Simulation summary

A substitutional As impurity at the S site (site 4 of 5) in Hf₂Sn₂S₅Se₃ [P3m1, trigonal] (1-in-15 replacement) was studied in vdW-DF-cx (remark: doubtful), where its total magnetization of the cell equals 0.001 Bohr magnetons and its maximum atom-resolved spin moment equals 0.000 Bohr magnetons.
A substitutional Zr impurity at the Al site (site 2 of 3) in FeAl₆ intermetallic [Cmcm, orthorhombic] (1-in-24 replacement) was studied in vdW-DF-C09, where its density of electronic states g(E) within roughly 0.4 eV on either side of the Fermi level equals 0.365 states/eV per atom.
Neutral Rh on the Zn site in CaRhZn intermetallic [C2/m, monoclinic] (simulation box of 36 atoms) was studied in r2SCAN, where its average outward relaxation of the first-neighbor shell around the defect equals 0.028 Å and its largest host-atom relaxation distance equals 0.084 Å.
Within LDA, Ti₂MnIn intermetallic [P4/mmm, tetragonal] is found to have a density of electronic states g(E) within roughly 0.2 eV on either side of the Fermi level of 0.496 states/eV per atom and a mean Fermi speed of 2.378 10⁵ m/s.
Within vdW-DF-C09, a substitutional Au impurity at the Ir site in SrLaIr intermetallic [P2₁/m, monoclinic] (1-in-8 replacement) is found to have a density of electronic states g(E) within roughly 0.4 eV on either side of the Fermi level of 0.620 states/eV per atom.
As measured, undoped TaNO (P21/c) has a band gap of 2.5 eV (approximate value). A substitutional Zn impurity at the Ta site in β-TaNO (1-in-8 replacement) was studied in DD-PBE0, where its computed widest band gap in the vicinity of the Fermi level equals 1.366 eV, its computed energy of the lowest unoccupied state relative to the highest occupied state equals 1.366 eV, its total magnetization of the cell equals 1 Bohr magnetons and its maximum atom-resolved spin moment equals 0.281 Bohr magnetons.
Hf2Zr2MoC5 [R3m] was studied in r2SCAN+D3(BJ)-ATM, where its density of electronic states g(E) within roughly 0.4 eV on either side of the Fermi level equals 0.214 states/eV per atom.
Within HSE06, Cd substituting for Cu in Au3Cu [Pm-3m] (1 in 8) is found to have a density of electronic states g(E) within roughly 0.4 eV on either side of the Fermi level of 0.249 states/eV per atom.